[r²SCAN] ordered In0.75Al0.25Sb (#215): ΔEf = -0.24 eV/atom
[HSE] CdPd6Hf (#123) (remark: without LO-TO splitting): highest Γ-point phonon frequency = 193 cm^-1
[r²SCAN] ordered Hg0.75Zn0.25Se (#160), +1% biaxial strain in the (11-20) plane: total energy per atom referenced to zero strain = 1.389 meV per atom, average in-plane normal stress (+ tensile, − compressive) = 0.808 GPa
[r²SCAN] HfTl2Br2I4 (#12): electron effective mass m* = 1.13 m_0
[LDA] Ni4MgCa (#216): density of states within about 0.2 eV of the Fermi energy = 1.074 states/eV per atom
[r²SCAN] Cu3SrBa2O6 (#12), +2.4% biaxial strain in the (100) plane: total energy per atom referenced to zero strain = 11.65 meV per atom, average in-plane normal stress (+ tensile, − compressive) = 5.194 GPa
[r2SCAN+SOC] Pd2Au3 (#139) (remark: doubtful: it includes the strain energy of another functional's geometry): ΔEf = -0.10 eV/atom
[GGA-PBEsol] AgInSe2O8 (C2/m): G_Hill = 19.54 GPa, Young's modulus (Voigt–Reuss–Hill average) = 50.28 GPa, Hill-averaged Poisson ratio = 0.287, longitudinal wave speed cL in a polycrystal = 3.695 km/s, polycrystalline transverse sound velocity = 2.020 km/s